DFT results

With r2SCAN+rVV10, we obtain for C12H8CdI2N2 (space group C2/c) an electron effective mass at 30° from c* of 1.4 m_e, an electron effective mass along the b axis of 2.8 m_e and an electron effective mass me* at 8° to [10−1] of 4.8 m_e.